DFT results

Mg2Ti3O8 (space group P63mc), interstitial Zn
functional: r2SCAN, against HSE06's band edges
deepest defect energy level (above the VBM or below the CBM, whichever is closer): 0.73 eV

AgBi3 (space group Imm2), (010) surface
functional: r2SCAN+rVV10
surface formation energy: 0.4 J/m2